Relaxed structures from a DFT study of Ga on Mg's site next to interstitial H in MgO (Fm-3m)

They can include metastable forms and reference structures, such as a clean host or a free molecule. Learned potentials proposed many of the starting structures, and made any amorphous part.

A periodic cell (GaHMg79O80, charge +2), relaxed in HSE06:
161
Lattice="4.2019 8.4039 -8.4039 8.4039 8.4039 4.2019 8.4039 -8.4039 4.2019" pbc="T T T"
O 8.405 4.201 -6.3
Mg 4.2 6.272 -6.303
O 6.299 6.311 -6.299
O 8.394 8.407 -6.299
Mg 6.376 8.329 -6.119
O 8.406 2.101 -4.191
Mg 10.473 2.107 -4.222
Mg 4.201 4.199 -4.205
O 6.302 4.199 -4.197
Mg 8.403 4.2 -4.201
O 10.519 4.188 -4.198
O 4.206 6.314 -4.215
Mg 6.307 6.272 -4.169
O 8.406 6.301 -4.199
Mg 10.507 6.305 -4.202
O 12.604 6.3 -4.194
O 6.304 8.402 -4.162
Mg 8.434 8.4 -4.169
O 10.507 8.404 -4.201
O 8.391 10.499 -4.215
Mg 10.509 10.505 -4.201
O 10.5 12.602 -4.206
Mg 12.597 12.589 -4.204
O 12.602 14.714 -4.199
O 12.653 2.053 -4.139
O 12.654 0.063 -2.151
O 8.405 0.009 -2.1
Mg 10.472 -0.02 -2.097
O 2.094 2.106 -2.092
Mg 4.213 2.106 -2.116
O 6.296 2.099 -2.097
Mg 8.374 2.099 -2.103
O 10.599 2.088 -2.115
Ga 12.613 2.093 -2.11
O 14.642 2.052 -2.15
O 12.618 4.109 -2.114
O 4.198 4.205 -2.1
Mg 6.303 4.199 -2.098
O 8.416 4.187 -2.101
Mg 10.494 4.214 -2.103
Mg 14.723 4.235 -2.094
O 16.795 4.19 -2.106
O 6.305 6.297 -2.095
Mg 8.407 6.3 -2.096
O 10.519 6.291 -2.102
Mg 12.606 6.336 -2.103
O 14.693 6.3 -2.098
Mg 16.801 6.307 -2.102
Mg 6.305 8.4 -2.085
O 8.408 8.403 -2.097
Mg 10.51 8.408 -2.1
O 12.605 8.408 -2.1
Mg 14.703 8.41 -2.101
O 16.799 8.404 -2.101
Mg 8.406 10.508 -2.097
O 10.502 10.507 -2.106
Mg 12.605 10.505 -2.103
O 14.706 10.504 -2.096
Mg 16.8 10.505 -2.102
Mg 10.502 12.602 -2.104
O 12.607 12.606 -2.104
Mg 14.707 12.589 -2.091
O 12.619 2.088 -0.094
Mg 2.173 2.286 -0.074
Mg 20.825 8.329 -0.075
Mg 6.308 -2.105 0.001
O 8.405 -2.1 -0.003
Mg 10.502 -2.099 -0.006
O 2.094 0.005 0.006
Mg 4.273 0.007 0.009
O 6.309 0.003 0.003
Mg 8.403 -0.002 0.002
O 10.519 0.006 -0.018
Mg 12.598 -0.019 0.03
O 4.19 2.105 0.005
Mg 6.315 2.108 0
O 8.417 2.1 -0.014
Mg 10.493 2.099 0.011
Mg 14.724 2.107 0.032
Mg 4.23 4.236 -0.004
O 6.307 4.201 0.001
Mg 8.407 4.201 -0.001
O 10.517 4.194 -0.008
Mg 12.606 4.215 0.014
O 14.697 4.188 -0.013
Mg 16.804 4.199 0.002
Mg 6.306 6.303 -0.001
O 8.41 6.301 0
Mg 10.505 6.299 -0.005
O 12.601 6.296 -0.007
Mg 14.702 6.306 0.004
O 16.795 6.296 -0.001
Mg 18.874 6.271 -0.005
Mg 8.398 8.403 -0.013
O 10.503 8.406 -0.006
Mg 12.608 8.408 -0.005
O 14.698 8.404 0.007
Mg 16.786 8.4 -0.003
O 18.867 8.402 -0.002
Mg 10.506 10.515 -0.017
O 12.6 10.505 0.002
Mg 14.701 10.504 -0.001
H 1.536 0.563 0.563
Mg 10.496 8.411 2.028
Mg 6.303 -4.201 2.097
O 8.408 -4.212 2.11
Mg 10.507 -4.167 2.069
Mg 4.217 -2.117 2.106
O 6.304 -2.101 2.102
Mg 8.404 -2.093 2.096
O 10.506 -2.091 2.093
Mg 12.606 -2.097 2.104
Mg 6.319 -0.001 2.11
O 8.409 0.002 2.097
Mg 10.502 0.001 2.103
O 12.605 0.011 2.096
Mg 4.23 2.102 2.102
O 6.305 2.099 2.096
Mg 8.407 2.099 2.101
O 10.52 2.1 2.089
Mg 12.606 2.1 2.133
O 14.696 2.104 2.098
Mg 6.306 4.199 2.099
O 8.41 4.2 2.099
Mg 10.505 4.195 2.098
O 12.603 4.194 2.095
Mg 14.706 4.206 2.106
O 16.803 4.202 2.097
O 6.3 6.302 2.103
Mg 8.401 6.286 2.086
O 10.5 6.321 2.121
Mg 12.601 6.306 2.106
O 14.697 6.305 2.103
Mg 16.798 6.299 2.101
O 18.918 6.314 2.093
O 8.4 8.408 2.11
O 12.58 8.408 2.124
Mg 14.706 8.402 2.099
Mg 8.397 -4.169 4.181
O 10.504 -4.16 4.2
Mg 10.506 -2.08 4.198
O 12.608 -2.094 4.203
Mg 8.406 0.006 4.202
O 10.503 0.003 4.201
Mg 12.599 0.002 4.202
O 14.706 0.002 4.202
O 8.405 2.101 4.198
Mg 10.502 2.097 4.206
O 12.608 2.102 4.209
Mg 14.706 2.104 4.202
O 16.807 2.101 4.201
O 10.504 4.193 4.204
Mg 12.609 4.196 4.206
O 14.703 4.205 4.204
Mg 16.805 4.205 4.195
O 18.908 4.207 4.196
Mg 10.497 6.228 4.21
O 12.582 6.323 4.208
Mg 14.672 -0.004 6.273
O 14.718 2.097 6.314
Mg 16.806 2.103 6.273

A periodic cell (GaHMg79O80), relaxed in HSE06:
161
Lattice="4.2019 8.4039 -8.4039 8.4039 8.4039 4.2019 8.4039 -8.4039 4.2019" pbc="T T T"
Mg 6.309 8.345 -6.358
O 8.4 4.207 -6.291
Mg 4.191 6.286 -6.31
O 6.3 6.299 -6.298
O 8.395 12.594 -6.302
O 8.675 10.406 -4.302
O 8.402 2.106 -4.193
Mg 10.494 2.103 -4.207
Mg 4.193 4.195 -4.202
O 6.301 4.204 -4.196
Mg 8.403 4.207 -4.199
O 10.501 4.204 -4.201
O 4.203 6.295 -4.204
Mg 6.305 6.28 -4.198
O 8.396 6.315 -4.205
Mg 10.519 6.3 -4.204
O 6.282 8.435 -4.223
Mg 8.476 8.408 -4.217
O 10.562 8.361 -4.209
Mg 10.592 10.495 -4.212
O 10.526 12.612 -4.206
Mg 12.551 2.106 -2.156
Mg 6.302 0.005 -2.094
O 8.404 0.002 -2.102
Mg 10.492 -0.014 -2.109
O 12.607 -0.002 -2.098
O 2.103 2.103 -2.093
Mg 4.201 2.104 -2.098
O 6.302 2.107 -2.094
Mg 8.402 2.103 -2.103
O 10.505 2.1 -2.101
O 14.686 2.079 -2.066
O 4.199 4.201 -2.096
Mg 6.301 4.204 -2.095
O 8.403 4.208 -2.102
Mg 10.499 4.216 -2.104
O 12.588 4.199 -2.118
Mg 14.692 4.273 -2.096
O 6.298 6.312 -2.107
Mg 8.401 6.313 -2.102
O 10.498 6.308 -2.105
Mg 12.602 6.326 -2.104
Mg 16.803 6.305 -2.089
O 14.702 6.358 -2.143
O 8.391 8.403 -2.111
Mg 10.508 8.415 -2.105
O 12.607 8.417 -2.102
Mg 14.703 8.419 -2.107
O 16.805 8.407 -2.085
Mg 8.357 10.482 -2.145
O 10.52 10.502 -2.091
Mg 12.607 10.507 -2.091
O 14.696 10.511 -2.085
Mg 16.792 10.506 -2.083
Mg 10.492 12.586 -2.117
O 12.608 12.605 -2.1
Mg 14.706 12.603 -2.1
Ga 14.546 1.939 -0.16
O 14.607 4.471 -0.097
Mg 6.303 -2.112 -0.01
O 8.403 -2.111 -0.009
Mg 10.486 -2.124 -0.007
Mg 12.549 -0.061 0.004
O 2.1 0.004 0
Mg 4.213 -0.005 -0.006
O 6.308 -0.001 -0.002
Mg 8.403 -0.009 -0.009
O 10.505 -0.002 -0.008
Mg 2.107 2.104 -0.019
O 4.198 2.099 0.013
Mg 6.319 2.102 -0.005
O 8.42 2.103 -0.015
Mg 10.489 2.104 -0.004
O 12.64 2.079 -0.022
Mg 4.2 4.199 0.01
O 6.305 4.204 -0.001
Mg 8.407 4.208 -0.002
O 10.518 4.198 -0.008
Mg 16.762 4.154 -0.021
Mg 12.609 4.276 -0.015
Mg 6.301 6.294 0.018
O 8.406 6.302 -0.001
Mg 10.496 6.322 -0.002
O 16.817 6.318 -0.001
Mg 18.899 6.286 0.002
O 12.558 6.362 -0.003
Mg 14.696 6.389 -0.007
Mg 8.397 8.412 0.008
O 10.49 8.416 0.002
Mg 12.588 8.423 0.002
O 14.702 8.43 0.006
Mg 16.81 8.406 0.004
O 18.913 8.405 0.007
Mg 10.49 10.507 -0.007
O 12.602 10.512 0.01
Mg 14.701 10.51 0.008
H 15.391 2.783 0.685
Mg 6.302 -4.194 2.105
O 8.404 -4.206 2.105
Mg 10.5 -4.205 2.098
Mg 4.212 -2.107 2.096
O 6.307 -2.103 2.098
Mg 8.405 -2.108 2.094
O 10.504 -2.11 2.096
Mg 12.601 -2.111 2.111
O 4.2 -0.018 2.083
Mg 6.326 -0.006 2.094
O 8.421 -0.007 2.088
Mg 10.503 -0.007 2.103
O 12.589 -0.021 2.096
Mg 4.276 2.086 2.105
O 6.364 2.097 2.054
Mg 8.424 2.1 2.084
O 10.522 2.099 2.085
Mg 6.312 4.196 2.109
O 8.42 4.203 2.094
Mg 10.514 4.203 2.095
O 12.603 4.193 2.091
Mg 14.682 4.156 2.056
O 16.784 4.178 2.08
O 6.304 6.288 2.113
Mg 8.405 6.3 2.102
O 10.504 6.305 2.102
Mg 12.611 6.31 2.096
O 14.699 6.32 2.111
Mg 16.788 6.288 2.085
O 18.903 6.294 2.102
O 8.406 8.401 2.113
Mg 10.504 8.405 2.098
O 12.602 8.415 2.108
Mg 14.691 0.002 2.174
Mg 12.61 2.086 2.172
O 14.606 2.001 2.372
O 8.409 -6.306 4.204
Mg 8.404 -4.194 4.197
O 10.503 -4.213 4.214
O 8.413 -2.11 4.195
Mg 10.506 -2.094 4.197
O 12.603 -2.109 4.206
Mg 8.42 -0.012 4.198
O 10.505 0.006 4.192
Mg 12.602 -0.005 4.225
O 8.431 2.101 4.195
Mg 10.502 2.104 4.212
O 16.812 2.097 4.223
Mg 8.412 4.207 4.198
O 10.507 4.205 4.201
Mg 12.611 4.198 4.208
O 14.698 4.211 4.221
Mg 16.788 4.183 4.191
O 18.901 4.199 4.198
O 8.41 6.304 4.205
Mg 10.508 6.291 4.189
O 12.599 6.3 4.199
Mg 8.398 8.394 4.195
O 14.701 -0.047 4.261
O 12.56 2.099 4.26
Mg 14.695 2.092 4.29
Mg 14.704 -0.018 6.321
O 14.704 2.1 6.33
Mg 16.812 2.099 6.307

A periodic cell (GaHMg79O80, charge -2), relaxed in HSE06:
161
Lattice="4.2019 8.4039 -8.4039 8.4039 8.4039 4.2019 8.4039 -8.4039 4.2019" pbc="T T T"
Mg 4.219 8.416 -8.38
Mg 4.183 6.276 -6.282
O 6.297 6.279 -6.286
Mg 6.274 8.415 -6.317
O 8.401 8.4 -6.297
O 12.329 2.231 -4.331
O 8.391 2.103 -4.21
Mg 10.431 2.115 -4.221
Mg 4.188 4.183 -4.181
O 6.301 4.199 -4.193
Mg 8.39 4.22 -4.202
O 10.448 4.25 -4.206
O 4.198 6.26 -4.158
Mg 6.288 6.301 -4.196
O 8.388 6.314 -4.201
Mg 10.491 6.31 -4.208
O 12.571 6.346 -4.2
O 6.293 8.388 -4.179
Mg 8.389 8.414 -4.208
O 10.496 8.407 -4.199
Mg 12.59 8.412 -4.2
O 8.446 10.506 -4.151
Mg 10.505 10.508 -4.197
O 12.614 10.507 -4.193
O 10.508 12.608 -4.2
Mg 12.598 12.606 -4.202
O 12.593 14.684 -4.199
H 13.645 1.039 -3.143
O 2.084 2.076 -2.375
Mg 6.307 0.009 -2.095
O 8.404 -0.003 -2.1
Mg 10.485 -0.021 -2.086
O 6.341 2.102 -2.118
Mg 8.409 2.102 -2.104
O 10.485 2.096 -2.093
Mg 12.621 2.076 -2.119
O 4.196 4.184 -2.08
Mg 6.296 4.19 -2.082
O 8.404 4.205 -2.101
Mg 10.51 4.195 -2.119
O 12.601 4.204 -2.099
Mg 14.719 4.22 -2.11
O 6.301 6.295 -2.095
Mg 8.4 6.301 -2.102
O 10.501 6.298 -2.107
Mg 12.612 6.304 -2.107
O 14.709 6.349 -2.068
Mg 6.3 8.39 -2.096
O 8.4 8.397 -2.103
Mg 10.503 8.389 -2.111
O 12.608 8.411 -2.106
Mg 14.709 8.413 -2.087
Mg 8.403 10.503 -2.101
O 10.516 10.502 -2.114
Mg 12.618 10.506 -2.103
O 14.714 10.507 -2.105
Mg 10.496 12.612 -2.106
O 12.606 12.597 -2.103
Mg 14.703 12.604 -2.089
O 16.796 12.604 -2.103
O 12.46 -0.152 -1.951
Mg 4.157 2.09 -2.047
O 14.832 2.231 -1.825
O 2.229 -0.281 -0.129
Mg 10.51 10.502 -0.083
Mg 6.311 -2.108 0.005
O 8.403 -2.107 0
Mg 10.503 -2.114 0.011
Mg 4.217 0.009 -0.01
O 6.345 -0.031 0.005
Mg 8.408 -0.016 0.009
O 10.469 -0.002 0.032
Mg 12.587 -0.023 0.025
O 4.48 2.079 0.026
Mg 6.391 2.103 0.006
O 8.423 2.103 0.006
Mg 10.509 2.094 -0.01
O 12.587 2.096 0.018
Mg 4.157 4.154 0.014
O 6.341 4.227 0.005
Mg 8.415 4.215 -0.002
O 10.506 4.192 -0.015
Mg 12.618 4.197 -0.008
Mg 16.8 4.199 -0.003
Mg 6.304 6.3 0.005
O 8.407 6.306 -0.005
Mg 10.512 6.295 -0.012
O 12.608 6.304 -0.006
Mg 14.706 6.312 0.009
O 16.81 6.306 0.001
Mg 18.909 6.305 0.002
Mg 8.412 8.406 -0.001
O 10.509 8.37 -0.045
Mg 12.607 8.411 -0.002
O 14.716 8.41 0.002
Mg 16.807 8.396 -0.001
O 18.89 8.391 0
O 12.636 10.503 -0.031
Mg 14.703 10.507 0.013
Ga 2.02 2.02 0.082
Mg 14.714 2.114 0.073
O 14.706 4.251 0.051
O 10.508 6.248 2.05
Mg 6.304 -4.205 2.107
O 8.401 -4.175 2.075
Mg 4.192 -2.096 2.091
O 6.299 -2.097 2.102
Mg 8.41 -2.1 2.106
O 10.501 -2.07 2.088
Mg 12.591 -2.12 2.123
Mg 6.3 0.005 2.098
O 8.401 0.007 2.113
Mg 10.497 0.003 2.097
O 12.601 0.002 2.11
Mg 4.215 2.114 2.093
O 6.346 2.103 2.139
Mg 8.411 2.103 2.113
O 10.5 2.102 2.104
Mg 12.597 2.1 2.099
O 14.696 2.098 2.111
O 4.233 4.233 2.106
Mg 6.308 4.206 2.094
O 8.412 4.199 2.103
Mg 10.509 4.194 2.081
O 12.605 4.193 2.1
Mg 14.706 4.217 2.109
O 16.802 4.199 2.102
O 6.313 6.312 2.104
Mg 8.417 6.309 2.106
Mg 12.602 6.305 2.105
O 14.712 6.311 2.106
Mg 16.804 6.295 2.102
O 18.873 6.271 2.101
O 8.403 8.4 2.099
Mg 10.519 8.412 2.085
O 12.637 8.4 2.073
Mg 10.496 -4.252 2.153
Mg 8.414 -4.186 4.19
O 10.485 -3.925 4.228
O 12.631 -2.065 4.206
Mg 10.504 -2.014 4.205
O 10.504 0.026 4.205
Mg 12.62 0.006 4.203
O 14.712 -0.001 4.197
Mg 10.506 2.104 4.201
O 12.596 2.101 4.189
Mg 14.707 2.1 4.195
O 16.779 2.097 4.16
O 10.506 4.182 4.2
Mg 12.621 4.194 4.201
O 14.713 4.196 4.198
Mg 16.819 4.198 4.202
O 18.908 4.216 4.173
Mg 10.519 6.225 4.188
O 12.653 6.249 4.201
Mg 12.609 -2.096 6.296
O 12.605 0.007 6.301
Mg 14.716 0.01 6.308
Mg 12.599 2.104 6.29
O 14.655 2.102 6.251
Mg 16.821 2.112 6.288

A periodic cell (GaHMg79O80, charge +2), relaxed in DD-r2SCAN (33.3% exact exchange):
161
Lattice="4.1658 8.3316 -8.3316 8.3316 8.3316 4.1658 8.3316 -8.3316 4.1658" pbc="T T T"
O 8.319 12.486 -6.254
O 8.333 4.165 -6.245
Mg 4.164 6.22 -6.248
O 6.245 6.257 -6.245
O 8.322 8.335 -6.245
Mg 6.321 8.259 -6.07
O 8.335 2.083 -4.155
Mg 10.383 2.089 -4.186
Mg 4.166 4.163 -4.168
O 6.249 4.163 -4.161
Mg 8.331 4.164 -4.165
O 10.429 4.152 -4.161
O 8.333 6.247 -4.163
O 12.497 6.246 -4.158
O 4.171 6.26 -4.178
Mg 10.417 6.251 -4.166
O 10.417 8.331 -4.165
O 8.319 10.409 -4.179
Mg 10.419 10.414 -4.165
O 10.41 12.494 -4.169
Mg 12.49 12.481 -4.167
O 12.495 14.589 -4.162
O 12.544 2.037 -4.101
Mg 6.253 6.219 -4.133
O 6.25 8.33 -4.127
Mg 8.361 8.327 -4.134
O 8.334 0.008 -2.082
Mg 10.383 -0.02 -2.078
O 12.544 0.065 -2.13
O 14.514 2.036 -2.13
O 2.076 2.087 -2.073
Mg 4.177 2.088 -2.097
O 6.243 2.081 -2.078
Mg 8.306 2.081 -2.085
O 10.509 2.071 -2.096
Ga 12.504 2.077 -2.089
O 12.509 4.072 -2.095
O 4.162 4.169 -2.082
Mg 6.25 4.163 -2.08
O 8.344 4.152 -2.083
Mg 10.403 4.178 -2.085
Mg 14.598 4.198 -2.076
O 6.251 6.243 -2.076
Mg 8.335 6.246 -2.078
O 10.428 6.237 -2.084
O 14.567 6.245 -2.08
Mg 12.498 6.278 -2.084
Mg 16.658 6.253 -2.084
Mg 6.252 8.328 -2.066
O 8.336 8.331 -2.079
Mg 10.42 8.336 -2.082
O 12.497 8.335 -2.082
Mg 14.577 8.337 -2.083
O 16.655 8.332 -2.083
Mg 8.334 10.417 -2.079
O 10.412 10.417 -2.088
Mg 12.497 10.414 -2.085
O 14.58 10.414 -2.078
Mg 16.656 10.414 -2.083
Mg 10.412 12.494 -2.085
O 12.499 12.498 -2.086
Mg 14.581 12.481 -2.073
O 12.51 2.071 -0.094
Mg 2.154 2.263 -0.072
Mg 20.65 8.259 -0.072
O 10.414 -4.161 -0.005
Mg 6.254 -2.087 0.001
O 8.334 -2.082 -0.003
Mg 10.412 -2.082 -0.005
O 2.074 0.007 0.008
Mg 4.236 0.007 0.008
O 6.255 0.003 0.003
Mg 8.332 -0.002 0.002
O 10.429 0.007 -0.017
Mg 12.491 -0.019 0.03
O 4.155 2.086 0.005
Mg 6.261 2.09 0
O 8.345 2.082 -0.013
Mg 10.403 2.081 0.012
Mg 14.598 2.089 0.032
Mg 4.194 4.198 -0.004
O 6.253 4.165 0.001
Mg 8.334 4.165 -0.001
O 10.427 4.158 -0.008
Mg 12.498 4.18 0.015
O 14.571 4.152 -0.012
Mg 16.66 4.163 0.002
Mg 6.252 6.249 0
O 8.338 6.247 0.001
Mg 10.415 6.246 -0.005
O 12.493 6.242 -0.006
O 16.652 6.242 0
Mg 18.712 6.219 -0.005
Mg 14.576 6.252 0.004
Mg 8.326 8.331 -0.012
O 10.413 8.333 -0.006
Mg 12.5 8.336 -0.005
O 14.572 8.331 0.007
Mg 16.643 8.328 -0.003
O 18.706 8.33 -0.001
Mg 10.416 10.425 -0.016
O 12.492 10.415 0.003
Mg 14.576 10.414 -0.001
H 1.523 0.56 0.56
Mg 10.407 8.339 2.012
Mg 6.249 -4.165 2.079
O 8.336 -4.175 2.092
Mg 10.418 -4.132 2.052
Mg 4.181 -2.098 2.088
O 6.25 -2.083 2.084
Mg 8.333 -2.075 2.079
O 10.416 -2.074 2.075
Mg 12.498 -2.079 2.087
Mg 6.264 -0.001 2.092
O 8.337 0.002 2.08
Mg 10.412 0.001 2.085
O 12.497 0.011 2.078
Mg 4.193 2.084 2.084
O 6.251 2.081 2.078
Mg 8.335 2.081 2.084
O 10.429 2.082 2.071
Mg 12.498 2.082 2.112
O 14.57 2.086 2.08
Mg 6.252 4.163 2.082
O 8.338 4.164 2.082
Mg 10.414 4.159 2.081
O 12.495 4.158 2.077
Mg 14.58 4.17 2.088
O 16.66 4.166 2.079
O 6.247 6.248 2.086
Mg 8.328 6.233 2.069
Mg 16.655 6.245 2.084
O 10.41 6.267 2.103
Mg 12.493 6.252 2.088
O 14.571 6.251 2.086
O 18.756 6.259 2.075
O 8.329 8.335 2.093
O 12.472 8.336 2.106
Mg 14.58 8.33 2.081
Mg 8.326 -4.133 4.145
O 10.414 -4.126 4.165
Mg 10.416 -2.063 4.162
O 12.5 -2.076 4.167
Mg 8.334 0.006 4.166
O 10.414 0.003 4.165
Mg 12.491 0.002 4.166
O 14.58 0.002 4.166
O 8.333 2.082 4.162
Mg 10.413 2.079 4.17
O 12.5 2.084 4.172
Mg 14.58 2.086 4.166
O 16.663 2.083 4.165
O 10.414 4.157 4.168
Mg 12.501 4.16 4.17
O 14.577 4.168 4.168
Mg 16.661 4.169 4.16
Mg 10.407 6.175 4.174
O 12.475 6.268 4.172
Mg 14.547 -0.004 6.22
Mg 16.662 2.086 6.221
O 14.592 2.079 6.26

A periodic cell (GaHMg79O80), relaxed in DD-r2SCAN (33.3% exact exchange):
161
Lattice="4.1658 8.3316 -8.3316 8.3316 8.3316 4.1658 8.3316 -8.3316 4.1658" pbc="T T T"
Mg 4.155 6.233 -6.256
Mg 6.255 8.278 -6.299
O 8.322 12.485 -6.251
O 8.326 4.17 -6.239
O 6.245 6.246 -6.243
O 8.597 10.306 -4.275
O 8.329 2.087 -4.158
Mg 10.404 2.084 -4.171
Mg 4.157 4.159 -4.168
O 6.245 4.168 -4.161
Mg 8.33 4.169 -4.165
O 10.409 4.166 -4.167
O 4.168 6.243 -4.169
Mg 6.25 6.228 -4.162
Mg 10.427 6.244 -4.169
O 8.323 6.259 -4.17
Mg 8.403 8.33 -4.183
O 10.471 8.287 -4.175
O 6.232 8.375 -4.182
Mg 10.499 10.403 -4.178
O 10.433 12.501 -4.171
Mg 6.246 0.003 -2.078
O 8.331 0.001 -2.085
Mg 10.402 -0.014 -2.09
O 12.501 0 -2.078
O 2.083 2.084 -2.077
Mg 4.163 2.085 -2.082
O 6.247 2.087 -2.078
Mg 8.329 2.084 -2.086
O 10.415 2.081 -2.082
Mg 12.447 2.089 -2.133
O 4.162 4.164 -2.08
Mg 6.246 4.167 -2.079
O 8.329 4.171 -2.085
Mg 10.407 4.178 -2.088
O 12.476 4.163 -2.103
Mg 14.564 4.236 -2.083
Mg 16.657 6.249 -2.072
O 6.243 6.256 -2.089
Mg 8.328 6.257 -2.084
O 10.407 6.253 -2.088
Mg 12.492 6.27 -2.088
O 14.575 6.303 -2.126
O 8.318 8.329 -2.094
Mg 10.415 8.341 -2.088
O 12.497 8.344 -2.085
Mg 14.576 8.347 -2.09
O 16.659 8.334 -2.068
Mg 8.282 10.391 -2.13
O 10.427 10.41 -2.076
Mg 12.497 10.416 -2.075
O 14.569 10.42 -2.069
Mg 16.647 10.415 -2.066
Mg 10.4 12.477 -2.1
O 12.498 12.496 -2.083
Mg 14.578 12.494 -2.083
O 14.565 2.065 -2.037
Ga 14.437 1.938 -0.143
O 14.471 4.429 -0.107
Mg 6.247 -2.095 -0.012
O 8.33 -2.093 -0.01
Mg 10.397 -2.104 -0.008
Mg 12.446 -0.056 0.005
O 2.081 0.004 0.001
Mg 4.175 -0.006 -0.008
O 6.253 -0.002 -0.005
Mg 8.33 -0.009 -0.01
O 10.415 -0.001 -0.009
Mg 2.088 2.085 -0.018
O 4.161 2.079 0.011
Mg 6.264 2.083 -0.008
O 8.347 2.084 -0.016
Mg 10.4 2.086 -0.004
O 12.542 2.065 -0.018
Mg 16.615 4.116 -0.022
Mg 4.164 4.162 0.008
O 6.249 4.167 -0.003
Mg 8.333 4.17 -0.003
O 10.425 4.161 -0.008
Mg 12.495 4.239 -0.017
Mg 6.246 6.238 0.017
O 8.332 6.247 -0.001
Mg 18.735 6.231 0.001
Mg 10.403 6.267 -0.003
O 12.449 6.306 -0.005
Mg 14.566 6.331 -0.01
O 16.669 6.261 -0.002
Mg 8.323 8.338 0.006
O 10.398 8.342 0
Mg 16.664 8.333 0.003
O 18.749 8.331 0.008
Mg 12.479 8.35 0
O 14.574 8.356 0.004
Mg 10.399 10.416 -0.008
O 12.492 10.421 0.008
Mg 14.574 10.419 0.007
H 15.276 2.776 0.697
O 6.308 2.077 2.035
Mg 14.555 4.118 2.035
Mg 6.246 -4.161 2.085
O 8.33 -4.171 2.085
Mg 10.408 -4.17 2.078
Mg 4.174 -2.09 2.076
O 6.251 -2.087 2.078
Mg 8.331 -2.091 2.074
O 10.412 -2.093 2.076
Mg 12.491 -2.094 2.091
O 4.163 -0.021 2.062
Mg 6.27 -0.007 2.074
O 8.348 -0.008 2.068
Mg 10.411 -0.008 2.084
O 12.478 -0.024 2.078
Mg 4.238 2.066 2.081
Mg 8.35 2.081 2.066
O 10.43 2.08 2.067
O 16.642 4.144 2.063
Mg 6.256 4.158 2.09
O 8.346 4.166 2.076
Mg 10.422 4.167 2.077
O 12.492 4.156 2.072
O 6.249 6.233 2.094
Mg 8.331 6.246 2.083
Mg 16.643 6.233 2.066
O 18.741 6.24 2.083
O 10.412 6.25 2.083
Mg 12.5 6.254 2.076
O 14.571 6.263 2.089
O 8.332 8.328 2.094
Mg 10.412 8.332 2.079
O 12.492 8.341 2.088
Mg 14.563 -0.003 2.155
Mg 12.496 2.066 2.152
O 14.47 1.973 2.348
O 8.337 -6.252 4.168
Mg 8.329 -4.16 4.159
O 10.412 -4.177 4.175
O 8.34 -2.093 4.157
Mg 10.415 -2.076 4.159
O 12.494 -2.092 4.168
Mg 8.346 -0.013 4.16
O 10.414 0.005 4.155
Mg 12.492 -0.006 4.187
O 14.574 -0.048 4.224
O 8.357 2.082 4.158
Mg 10.41 2.085 4.175
O 12.451 2.079 4.223
O 16.665 2.077 4.183
Mg 16.643 4.147 4.153
Mg 8.337 4.17 4.161
O 10.415 4.168 4.164
Mg 12.501 4.161 4.169
O 14.571 4.171 4.181
O 18.738 4.162 4.16
Mg 10.417 6.238 4.153
O 12.49 6.245 4.161
O 8.336 6.25 4.169
Mg 8.326 8.322 4.16
Mg 14.566 2.071 4.25
Mg 14.576 -0.018 6.266
O 14.577 2.08 6.275
Mg 16.666 2.08 6.251
